We ran binary-encounter-Bethe (BEB) theory on G0W0 levels//ωB97X-D3(BJ) on gaseous GaMe(tBu) (name: (tert-butyl)(methyl)gallium) (remark: not checked against measurements) and found that its electron energy at the peak of the ionization cross section is 70 eV.
When gaseous AlMe2(CF3) (name: dimethyl(trifluoromethyl)aluminium) is calculated with binary-encounter-Bethe (BEB) theory on G0W0 levels//ωB97X-D3(BJ) (remark: not checked against measurements), the electron energy at the peak of the ionization cross section is 86 eV.